Within PET-OMAD-S (machine-learned potential), neutral Cu_i in orthorhombic Ge3Si5 (Amm2, no. 38) (+1% biaxial strain in the (100) plane (cubic {110}), 32-atom supercell, Ge-rich conditions) is found to have a defect formation energy of 1.43 eV.

Within GFN1-xTB (tight binding), monoclinic AlGa4P4As (Cm, no. 8) is found to have an average volume per atom of 22.4 Å3/atom.

tetragonal intermetallic TaNbRu6 (P4/mmm, no. 123) was studied in r2SCAN meta-GGA, where its cell length a equals 3.875 Å and its c equals 7.757 Å.

Ti_Mo in hexagonal chromium molybdenum nitride (CrMoN2) (P63/mmc, no. 194) (12.5% Ti doping) was studied in DFT (PBEsol), where its cell length a equals 2.739 Å, its c equals 10.81 Å, its avg. dopant–NN distance (6 neighbors) equals 2.140 Å and its per-atom volume change ΔV/V0 equals -0.421 %.

A neutral Be vacancy (site 5 of 5) in Be5ZnO6 (Cm) (36-atom cell) was studied in DFT-LDA, where its average displacement of first-nearest-neighbor atoms away from the defect site equals 0.244 Å and its maximum displacement of a host atom from its unrelaxed position equals 0.254 Å.

Within SevenNet-0 (machine-learned potential), orthorhombic rhodium cadmium lead germanide (Rh2CdPb2Ge) (Fmm2, no. 42) is found to have a Hill shear modulus of 21.02 GPa, an E_Hill of 57.91 GPa and a highest Γ-point phonon frequency of the simulation cell of 204.9 cm⁻¹.

The (11-20) facet of rhombohedral InGaZnO4 (IGZO) (R3m, no. 160) (slab thickness = 8.4 Å) was studied in r2SCAN meta-GGA, where its electron affinity χ equals 4.33 eV.

Within TPSS, the (100) facet of monoclinic scandium indium nitride (Sc5InN6) (C2/m, no. 12) (slab thickness = 9.6 Å) is found to have an electron affinity χ of 2.68 eV.

Nb substituting for Ti (site 1 of 2) in ZrTi3O8 (C222) (1 in 9) was studied in PET-OMat-S (machine-learned potential), where its energy of substitution equals 1.45 eV.

Within DFT (PBE), Mg_Al (site 1 of 3) in orthorhombic gallium aluminum arsenide (GaAl5As6) (Pmm2, no. 25) (10% Mg doping) is found to have a computed largest Eg near the Fermi energy of 1.210 eV and a computed highest occupied to lowest unoccupied eigenvalue gap of 0.000 eV.

Within HSE06@PBE, rhombohedral TlLuAsCl (R3m, no. 160) is found to have a computed energy band gap of 2.46 eV.

Within RPBE, monoclinic Ti7C2N5 (C2/m, no. 12) is found to have a formation energy per atom of -1.55 eV per atom.